Relaxed structures from a DFT study of CH3CHOH adsorbed on Rh(111) precovered with 1.9 acac per nm²

They can include metastable forms and reference structures, such as a clean host or a free molecule. Learned potentials proposed many of the starting structures, and made any amorphous part.

A slab (C17H26O7Rh100), relaxed in rev-vdW-DF2 with the first 50 atoms held:
150
Lattice="13.4753 0 0 -6.7377 11.67 0 0 0 25" pbc="T T F"
Rh 0 1.556 6
Rh 2.695 1.556 6
Rh 5.39 1.556 6
Rh 8.085 1.556 6
Rh 10.78 1.556 6
Rh -1.347 3.89 6
Rh 1.348 3.89 6
Rh 4.043 3.89 6
Rh 6.738 3.89 6
Rh 9.433 3.89 6
Rh -2.695 6.224 6
Rh 0 6.224 6
Rh 2.695 6.224 6
Rh 5.39 6.224 6
Rh 8.085 6.224 6
Rh -4.043 8.558 6
Rh -1.347 8.558 6
Rh 1.348 8.558 6
Rh 4.043 8.558 6
Rh 6.738 8.558 6
Rh -5.39 10.892 6
Rh -2.695 10.892 6
Rh 0 10.892 6
Rh 2.695 10.892 6
Rh 5.39 10.892 6
Rh 1.348 0.778 8.2
Rh 4.043 0.778 8.2
Rh 6.738 0.778 8.2
Rh 9.433 0.778 8.2
Rh 12.128 0.778 8.2
Rh 0 3.112 8.2
Rh 2.695 3.112 8.2
Rh 5.39 3.112 8.2
Rh 8.085 3.112 8.2
Rh 10.78 3.112 8.2
Rh -1.347 5.446 8.2
Rh 1.348 5.446 8.2
Rh 4.043 5.446 8.2
Rh 6.738 5.446 8.2
Rh 9.433 5.446 8.2
Rh -2.695 7.78 8.2
Rh 0 7.78 8.2
Rh 2.695 7.78 8.2
Rh 5.39 7.78 8.2
Rh 8.085 7.78 8.2
Rh -4.043 10.114 8.2
Rh -1.347 10.114 8.2
Rh 1.348 10.114 8.2
Rh 4.043 10.114 8.2
Rh 6.738 10.114 8.2
Rh -0.02 9.335 10.347
Rh 2.706 9.337 10.346
Rh 0.004 -0.001 10.356
Rh 2.701 0.017 10.416
Rh 5.358 0.008 10.411
Rh 8.079 0.008 10.365
Rh 10.786 0.011 10.359
Rh 1.35 2.344 10.376
Rh 4.035 2.341 10.361
Rh 6.739 2.326 10.364
Rh 9.433 2.333 10.369
Rh -1.349 2.353 10.39
Rh 0.006 4.681 10.446
Rh 2.677 4.677 10.404
Rh 5.383 4.667 10.359
Rh 8.06 4.651 10.395
Rh 10.774 4.67 10.356
Rh -4.04 6.999 10.37
Rh -1.356 6.992 10.351
Rh 1.341 6.991 10.362
Rh 4.04 7.002 10.361
Rh 6.737 6.999 10.35
Rh -5.377 9.333 10.368
Rh -2.703 9.343 10.358
Rh 5.386 9.331 10.366
Rh -0.016 1.519 12.512
Rh 5.448 1.528 12.535
Rh -2.727 6.187 12.517
Rh 5.417 6.238 12.506
Rh 8.067 6.226 12.524
Rh 1.367 8.607 12.454
Rh 6.733 8.553 12.525
Rh -5.421 10.883 12.524
Rh 0.017 10.881 12.494
Rh 2.723 10.878 12.495
Rh 5.387 10.868 12.521
Rh 8.12 1.53 12.583
Rh 10.793 1.547 12.636
Rh -1.34 3.907 12.577
Rh 1.363 3.885 12.6
Rh 4.051 3.916 12.569
Rh 6.727 3.87 12.589
Rh 9.429 3.871 12.579
Rh 2.724 6.243 12.569
Rh 0.022 6.275 12.598
Rh -4.066 8.566 12.63
Rh -1.312 8.552 12.578
Rh -2.705 10.874 12.611
Rh 2.697 1.556 12.695
Rh 4.024 8.54 12.698
O 5.731 2.716 14.256
O -2.121 4.43 14.422
C 4.456 3.201 14.508
C -2.248 7.993 14.489
C 3.466 2.089 14.638
O 1.487 3.48 14.602
C 10.23 3.68 14.557
O -0.017 7.072 14.582
C -0.803 8.17 14.648
O -2.998 10.315 14.582
O 8.342 1.311 14.665
C 10.565 2.216 14.668
O 2.72 6.862 14.688
H -2.576 6.953 14.674
C 3.484 8.1 14.668
C -3.31 9.013 14.663
C 2.056 2.305 14.806
H 1.735 7.05 14.801
C 9.574 1.232 15.018
H 2.814 8.914 14.989
H 3.868 1.164 15.073
H 11.544 2.065 15.145
H 0.727 9.634 15.056
H 0.236 1.202 15.164
H 5.397 7.222 15.226
H 5.21 5.03 15.348
H 8.978 5.296 15.268
H -5.297 9.334 15.446
H 8.29 3.668 15.537
C 9.218 4.255 15.532
C -0.241 9.303 15.469
H -0.922 10.163 15.496
H 1.733 0.326 15.632
C 1.244 1.309 15.598
C 4.446 4.272 15.572
H 3.465 4.756 15.643
H 8.746 7.645 15.591
C 4.684 7.982 15.58
C -4.422 8.699 15.645
H 5.214 8.945 15.614
H 2.553 10.928 15.829
H 4.264 11.493 15.832
C 9.953 0.123 15.964
H 4.695 3.805 16.543
H 9.662 4.246 16.546
H -0.071 8.936 16.497
H 1.128 1.698 16.626
H 4.362 7.712 16.604
H -4.06 8.909 16.669
H 9.829 0.49 16.998

A slab (C17H26O7Rh100), relaxed in rev-vdW-DF2 with the first 50 atoms held:
150
Lattice="13.4753 0 0 -6.7377 11.67 0 0 0 25" pbc="T T F"
Rh 0 1.556 6
Rh 2.695 1.556 6
Rh 5.39 1.556 6
Rh 8.085 1.556 6
Rh 10.78 1.556 6
Rh -1.347 3.89 6
Rh 1.348 3.89 6
Rh 4.043 3.89 6
Rh 6.738 3.89 6
Rh 9.433 3.89 6
Rh -2.695 6.224 6
Rh 0 6.224 6
Rh 2.695 6.224 6
Rh 5.39 6.224 6
Rh 8.085 6.224 6
Rh -4.043 8.558 6
Rh -1.347 8.558 6
Rh 1.348 8.558 6
Rh 4.043 8.558 6
Rh 6.738 8.558 6
Rh -5.39 10.892 6
Rh -2.695 10.892 6
Rh 0 10.892 6
Rh 2.695 10.892 6
Rh 5.39 10.892 6
Rh 1.348 0.778 8.2
Rh 4.043 0.778 8.2
Rh 6.738 0.778 8.2
Rh 9.433 0.778 8.2
Rh 12.128 0.778 8.2
Rh 0 3.112 8.2
Rh 2.695 3.112 8.2
Rh 5.39 3.112 8.2
Rh 8.085 3.112 8.2
Rh 10.78 3.112 8.2
Rh -1.347 5.446 8.2
Rh 1.348 5.446 8.2
Rh 4.043 5.446 8.2
Rh 6.738 5.446 8.2
Rh 9.433 5.446 8.2
Rh -2.695 7.78 8.2
Rh 0 7.78 8.2
Rh 2.695 7.78 8.2
Rh 5.39 7.78 8.2
Rh 8.085 7.78 8.2
Rh -4.043 10.114 8.2
Rh -1.347 10.114 8.2
Rh 1.348 10.114 8.2
Rh 4.043 10.114 8.2
Rh 6.738 10.114 8.2
Rh 10.775 0.006 10.347
Rh 5.391 4.669 10.341
Rh 6.736 7.015 10.342
Rh -4.042 11.668 10.343
Rh 8.076 0.002 10.38
Rh 4.046 2.332 10.35
Rh 6.743 2.325 10.358
Rh 12.126 2.33 10.358
Rh 1.35 2.357 10.367
Rh -2.684 4.652 10.386
Rh 0.005 4.653 10.37
Rh 2.711 4.66 10.448
Rh 8.08 4.659 10.404
Rh -1.372 6.989 10.389
Rh 1.354 6.987 10.354
Rh 4.046 7.013 10.355
Rh 9.427 6.994 10.357
Rh -5.387 9.33 10.368
Rh -2.712 9.323 10.372
Rh -0.03 9.327 10.414
Rh 2.694 9.333 10.354
Rh 5.379 9.363 10.414
Rh -1.335 11.654 10.363
Rh 6.734 11.668 10.353
Rh 9.424 2.342 10.471
Rh 0.035 1.53 12.54
Rh 2.686 1.528 12.502
Rh 6.72 3.943 12.527
Rh -2.641 6.169 12.533
Rh 0.026 6.224 12.493
Rh 5.409 6.265 12.491
Rh 1.329 8.554 12.489
Rh 6.711 8.582 12.51
Rh -5.384 10.882 12.509
Rh -2.722 10.912 12.507
Rh 2.676 10.861 12.499
Rh 5.353 1.532 12.554
Rh 10.736 1.506 12.558
Rh 1.382 3.865 12.596
Rh 4.084 3.888 12.593
Rh 9.45 3.901 12.587
Rh 2.716 6.235 12.575
Rh 8.054 6.253 12.59
Rh -1.369 8.517 12.595
Rh -0.041 10.877 12.59
Rh 5.364 10.903 12.605
Rh 8.049 1.55 12.72
Rh -1.303 3.844 12.69
Rh 3.99 8.543 12.682
Rh -4.082 8.573 12.68
O 11.691 0.672 14.282
O 5.537 3.592 14.25
O 9.916 5.408 14.306
C -0.704 1.519 14.496
C 5.705 2.23 14.496
O -1.986 7.945 14.498
O 1.046 3.95 14.63
C 8.844 6.223 14.565
O 0.145 11.15 14.622
C 7.152 1.88 14.664
C -1.15 2.941 14.653
O 3.064 6.706 14.704
C -4.419 7.685 14.66
C 3.487 8.122 14.653
C -3.197 8.46 14.711
C 7.627 0.541 14.856
C -0.244 4.034 14.868
H 2.61 8.735 14.927
H 7.762 2.659 15.14
H 11.328 3.061 15.1
H 2.174 6.629 15.105
H 8.203 8.188 15.128
H -2.468 10.449 15.053
H 3.697 1.931 15.243
H 2.745 11.165 15.214
H -6.164 11.617 15.233
H 7.593 4.631 15.325
H -0.282 6.159 15.257
H 5.511 7.732 15.311
C 0.279 0.971 15.51
C 4.736 1.724 15.543
C -3.199 9.752 15.495
H -4.189 10.227 15.525
H 1.173 1.606 15.567
C 7.897 5.647 15.596
C 4.64 8.335 15.607
H 4.937 9.395 15.595
C 8.87 0.291 15.669
H 4.868 0.649 15.705
C -0.672 5.221 15.688
H 6.987 6.253 15.692
H 9.492 1.188 15.771
H -1.762 5.31 15.757
H -0.204 0.941 16.505
H 4.933 2.256 16.492
H -2.865 9.539 16.527
H 8.408 5.62 16.577
H 4.352 8.055 16.638
H -0.242 5.105 16.699
H 1.819 11.613 16.67

A slab (C17H26O7Rh100), relaxed in rev-vdW-DF2 with the first 50 atoms held:
150
Lattice="13.4753 0 0 -6.7377 11.67 0 0 0 25" pbc="T T F"
Rh 0 1.556 6
Rh 2.695 1.556 6
Rh 5.39 1.556 6
Rh 8.085 1.556 6
Rh 10.78 1.556 6
Rh -1.347 3.89 6
Rh 1.348 3.89 6
Rh 4.043 3.89 6
Rh 6.738 3.89 6
Rh 9.433 3.89 6
Rh -2.695 6.224 6
Rh 0 6.224 6
Rh 2.695 6.224 6
Rh 5.39 6.224 6
Rh 8.085 6.224 6
Rh -4.043 8.558 6
Rh -1.347 8.558 6
Rh 1.348 8.558 6
Rh 4.043 8.558 6
Rh 6.738 8.558 6
Rh -5.39 10.892 6
Rh -2.695 10.892 6
Rh 0 10.892 6
Rh 2.695 10.892 6
Rh 5.39 10.892 6
Rh 1.348 0.778 8.2
Rh 4.043 0.778 8.2
Rh 6.738 0.778 8.2
Rh 9.433 0.778 8.2
Rh 12.128 0.778 8.2
Rh 0 3.112 8.2
Rh 2.695 3.112 8.2
Rh 5.39 3.112 8.2
Rh 8.085 3.112 8.2
Rh 10.78 3.112 8.2
Rh -1.347 5.446 8.2
Rh 1.348 5.446 8.2
Rh 4.043 5.446 8.2
Rh 6.738 5.446 8.2
Rh 9.433 5.446 8.2
Rh -2.695 7.78 8.2
Rh 0 7.78 8.2
Rh 2.695 7.78 8.2
Rh 5.39 7.78 8.2
Rh 8.085 7.78 8.2
Rh -4.043 10.114 8.2
Rh -1.347 10.114 8.2
Rh 1.348 10.114 8.2
Rh 4.043 10.114 8.2
Rh 6.738 10.114 8.2
Rh 2.698 4.67 10.349
Rh 10.779 4.66 10.349
Rh 4.053 7.006 10.348
Rh -0.006 9.33 10.343
Rh -1.354 11.665 10.335
Rh 8.086 0.002 10.365
Rh 10.77 0 10.371
Rh -1.354 2.349 10.384
Rh 4.042 2.344 10.376
Rh 6.729 2.321 10.387
Rh 9.408 2.339 10.394
Rh 1.354 2.352 10.372
Rh 0.006 4.65 10.4
Rh 5.389 4.671 10.353
Rh 8.081 4.671 10.353
Rh -1.359 6.994 10.367
Rh 1.361 6.993 10.363
Rh 6.739 7.019 10.415
Rh 9.43 7.002 10.353
Rh -5.382 9.334 10.39
Rh -2.723 9.343 10.422
Rh 2.712 9.343 10.396
Rh 5.382 9.329 10.394
Rh -6.728 11.667 10.361
Rh -4.043 11.666 10.379
Rh 2.656 1.542 12.504
Rh 0.001 1.56 12.514
Rh 5.361 1.551 12.533
Rh 10.787 1.568 12.503
Rh 6.731 3.879 12.511
Rh 9.404 3.859 12.535
Rh 0.026 6.248 12.499
Rh 5.433 6.208 12.528
Rh -1.338 8.546 12.509
Rh 1.313 8.572 12.498
Rh 0.01 10.861 12.546
Rh 5.376 10.929 12.502
Rh -1.331 3.892 12.611
Rh 1.369 3.897 12.621
Rh 4.031 3.864 12.581
Rh -2.635 6.194 12.588
Rh 8.071 6.226 12.59
Rh 2.687 6.282 12.584
Rh -4.007 8.524 12.615
Rh 4.029 8.552 12.608
Rh 6.733 8.606 12.585
Rh -2.658 10.899 12.609
Rh 2.69 10.909 12.595
Rh 8.069 1.538 12.728
Rh -5.432 10.909 12.669
O 5.025 0.357 14.278
C 9.778 5.472 14.36
C 3.808 5.607 14.354
H 9.4 4.416 14.489
H 4.912 5.748 14.508
C -0.434 11.508 14.49
O 2.04 3.943 14.571
C 3.345 4.221 14.627
O -1.55 4.434 14.584
C 8.738 6.492 14.61
O -4.332 7.797 14.645
O 3.786 8 14.57
O 2.556 11.234 14.621
C 7.304 0.94 14.665
C -2.269 5.546 14.684
C 3.096 6.868 14.655
O 7.068 9.166 14.69
C -5.901 10.505 14.66
H 7.921 8.566 14.805
C 8.711 0.72 14.863
H 5.574 11.332 14.9
H 6.892 1.844 15.134
H -4.9 10.524 15.131
H -1.133 9.599 15.224
H 0.171 0.805 15.278
H 10.505 1.871 15.262
H -0.73 6.89 15.333
C 6.588 11.423 15.342
H 1.297 7.748 15.406
H 3.952 2.328 15.477
H 7.337 5.098 15.495
C -0.416 10.386 15.505
C 4.122 3.402 15.634
H 5.201 3.608 15.569
H 1.37 5.955 15.592
C 7.672 6.137 15.631
C -1.734 6.575 15.644
H 6.801 6.803 15.56
C 1.946 6.888 15.625
H 0.593 9.957 15.582
C 9.516 1.677 15.709
H -2.391 7.45 15.709
H 8.996 2.633 15.861
H 6.492 11.141 16.407
H -0.71 10.789 16.493
H 3.774 3.67 16.649
H -1.644 6.101 16.637
H 8.102 6.237 16.646
H 2.355 7.028 16.642
H 9.681 1.203 16.692

A slab (C17H26O7Rh100), relaxed in rev-vdW-DF2 with the first 50 atoms held:
150
Lattice="13.4753 0 0 -6.7377 11.67 0 0 0 25" pbc="T T F"
Rh 0 1.556 6
Rh 2.695 1.556 6
Rh 5.39 1.556 6
Rh 8.085 1.556 6
Rh 10.78 1.556 6
Rh -1.347 3.89 6
Rh 1.348 3.89 6
Rh 4.043 3.89 6
Rh 6.738 3.89 6
Rh 9.433 3.89 6
Rh -2.695 6.224 6
Rh 0 6.224 6
Rh 2.695 6.224 6
Rh 5.39 6.224 6
Rh 8.085 6.224 6
Rh -4.043 8.558 6
Rh -1.347 8.558 6
Rh 1.348 8.558 6
Rh 4.043 8.558 6
Rh 6.738 8.558 6
Rh -5.39 10.892 6
Rh -2.695 10.892 6
Rh 0 10.892 6
Rh 2.695 10.892 6
Rh 5.39 10.892 6
Rh 1.348 0.778 8.2
Rh 4.043 0.778 8.2
Rh 6.738 0.778 8.2
Rh 9.433 0.778 8.2
Rh 12.128 0.778 8.2
Rh 0 3.112 8.2
Rh 2.695 3.112 8.2
Rh 5.39 3.112 8.2
Rh 8.085 3.112 8.2
Rh 10.78 3.112 8.2
Rh -1.347 5.446 8.2
Rh 1.348 5.446 8.2
Rh 4.043 5.446 8.2
Rh 6.738 5.446 8.2
Rh 9.433 5.446 8.2
Rh -2.695 7.78 8.2
Rh 0 7.78 8.2
Rh 2.695 7.78 8.2
Rh 5.39 7.78 8.2
Rh 8.085 7.78 8.2
Rh -4.043 10.114 8.2
Rh -1.347 10.114 8.2
Rh 1.348 10.114 8.2
Rh 4.043 10.114 8.2
Rh 6.738 10.114 8.2
Rh 10.773 4.667 10.34
Rh -0.02 9.335 10.348
Rh 2.706 9.337 10.347
Rh 2.702 0.016 10.414
Rh 5.36 0.008 10.409
Rh 8.08 0.01 10.367
Rh 10.787 0.018 10.367
Rh 1.352 2.343 10.376
Rh 4.036 2.341 10.361
Rh 6.743 2.325 10.366
Rh 9.437 2.329 10.359
Rh -1.347 2.354 10.391
Rh 0.011 4.685 10.438
Rh 2.68 4.678 10.403
Rh 5.383 4.666 10.357
Rh 8.058 4.654 10.391
Rh -4.032 6.995 10.388
Rh -1.361 6.99 10.361
Rh 1.34 6.992 10.359
Rh 4.042 7.003 10.36
Rh 6.741 6.999 10.351
Rh -5.373 9.33 10.372
Rh -2.701 9.342 10.362
Rh 5.387 9.332 10.366
Rh -6.732 11.668 10.356
Rh -0.02 1.518 12.511
Rh 5.447 1.528 12.534
Rh -1.333 3.901 12.549
Rh 9.407 3.865 12.542
Rh 5.416 6.238 12.505
Rh 8.06 6.231 12.525
Rh 1.367 8.604 12.453
Rh 6.733 8.555 12.526
Rh -5.419 10.881 12.525
Rh 0.016 10.881 12.495
Rh 2.72 10.874 12.493
Rh 5.39 10.869 12.522
Rh 8.126 1.521 12.584
Rh 1.362 3.885 12.6
Rh 4.049 3.917 12.567
Rh 6.721 3.87 12.589
Rh -2.731 6.145 12.551
Rh 2.724 6.242 12.568
Rh 0.029 6.283 12.598
Rh -4.055 8.563 12.64
Rh -1.316 8.552 12.583
Rh -2.704 10.88 12.604
Rh 2.695 1.557 12.692
Rh 10.788 1.555 12.702
Rh 4.025 8.54 12.697
O 5.728 2.715 14.255
O -2.215 4.723 14.301
C 4.453 3.201 14.509
C 10.181 3.88 14.5
C -2.224 8.046 14.533
O 8.464 1.422 14.617
C 3.462 2.09 14.637
O 1.478 3.478 14.604
O 0.005 7.119 14.581
C -0.776 8.225 14.648
O -2.981 10.366 14.584
C 10.64 2.466 14.664
O 2.722 6.857 14.685
H -2.553 7.019 14.74
C 3.491 8.091 14.668
C -3.281 9.066 14.689
C 2.053 2.304 14.806
H 1.738 7.054 14.798
C 9.75 1.361 14.868
H 2.822 8.9 15
H 0.773 9.688 15.021
H 3.864 1.163 15.07
H 11.632 2.382 15.129
H 0.234 1.199 15.166
H 8.819 5.412 15.195
H 5.41 7.213 15.21
H 3.013 10.932 15.333
H 5.211 5.027 15.351
H -5.284 9.385 15.435
C -0.195 9.367 15.443
H 8.296 3.739 15.548
C 9.164 4.409 15.491
H -0.871 10.231 15.465
H 1.733 0.322 15.627
C 1.244 1.305 15.598
C 4.445 4.27 15.574
H 3.465 4.756 15.646
H 8.775 7.705 15.629
C 4.695 7.968 15.574
H 5.222 8.933 15.614
H 11.292 0.089 15.728
C 10.199 0.192 15.71
C -4.406 8.762 15.66
H 4.693 3.8 16.544
H 9.638 4.48 16.489
H -0.018 9.016 16.476
H 1.131 1.689 16.628
H 4.379 7.688 16.596
H 9.834 0.348 16.741
H -4.06 9.001 16.683
